Computed values

With r2SCAN+D4, we obtain for the Pt6SbAsTe2 (10-15) surface (P-6m2, hexagonal) a surface energy γ of 0.92 J m-2.
With DFT-r2SCAN, we obtain for the Cu2CdTiSe4 (010) surface (Pmn21, orthorhombic) a surface energy γ of 0.19 J m-2.
With DFT-r2SCAN, we obtain for the (0001) surface of Tc3N2 (R-3m) a surface energy γ of 1.78 J m-2.
Calculations on the NaLi2Zr3Se4S2 (130) surface (Fddd, orthorhombic) with DFT-r2SCAN yield a surface energy γ of 0.40 J m-2.
Calculations on the RaPrCuS3 (111) surface (Pnma, orthorhombic) with r2SCAN+rVV10 yield a surface energy γ of 0.81 J m-2.
With DFT-r2SCAN, we obtain for the cubic perovskite SrNbO3 (100) surface (alternative slab cut) a surface energy γ of 1.43 J m-2.
With DFT-r2SCAN, we obtain for the Be6B2S (031) surface (Immm, orthorhombic) a surface energy γ of 1.12 J m-2.
Calculations on the ZnAlSiN3 (001) surface (P21, monoclinic) with DFT-r2SCAN yield a surface energy γ of 2.15 J m-2.
With DFT-PBEsol, we obtain for the AuCu3-type LuGa3 (111) surface a surface energy γ of 1.03 J m-2.
With DFT-r2SCAN, we obtain for the Mg2HgCdS4 (100) surface (Pmm2, orthorhombic) a surface energy γ of 0.51 J m-2.
With DFT-r2SCAN, we obtain for the (211) surface of Th3P4 (trithorium tetraphosphide) (I-43d, cubic) (remark: may be polar) a surface energy γ of 1.31 J m-2.
Calculations on the (110) surface of TaCr2 (Fd-3m) (no spin) with r2SCAN+rVV10 yield a surface energy γ of 3.87 J m-2.
Calculations on the Gd2Mn2Ni5Cu3 (001) surface (Cmcm, orthorhombic) with DFT-r2SCAN yield a surface energy γ of 1.74 J m-2.
With DFT-r2SCAN, we obtain for the Zr8N7 (20-1) surface (C2/m, monoclinic) a surface energy γ of 1.61 J m-2.
Calculations on the Lu2MoO6 (221) surface (C2/c, monoclinic) with r2SCAN+U yield a surface energy γ of 0.95 J m-2.
Calculations on the LiThSb2 (103) surface (I4/mmm, tetragonal) with r2SCAN+rVV10 yield a surface energy γ of 0.86 J m-2.
Calculations on the Zn3Ga2Te4 (100) surface (Pmm2, orthorhombic) with r2SCAN+rVV10 (remark: may be polar) yield a surface energy γ of 0.53 J m-2.
With r2SCAN+rVV10, we obtain for the (0001) surface of CsSr2As (R-3m) a surface energy γ of 0.17 J m-2.
Calculations on the (31-42) surface of AgSbS2 (silver antimony disulfide) (R-3, rhombohedral) with r2SCAN+rVV10 yield a surface energy γ of 0.44 J m-2.
Calculations on the MoTc (10-10) surface (P-3m1, trigonal) with r2SCAN+rVV10 yield a surface energy γ of 3.29 J m-2.
Calculations on the AgWO3 (310) surface (Pm-3m, cubic) with DFT-r2SCAN yield a surface energy γ of 0.82 J m-2.
Calculations on the TbGaF4 (110) surface (Cm, monoclinic) with DFT-r2SCAN yield a surface energy γ of 0.29 J m-2.
Calculations on the (100) surface of ZnB2Se4 (I-4) with DFT-r2SCAN yield a surface energy γ of 0.51 J m-2.
Calculations on the ScTaBe7 (10-11) surface (R-3m, rhombohedral) with DFT-r2SCAN yield a surface energy γ of 2.55 J m-2.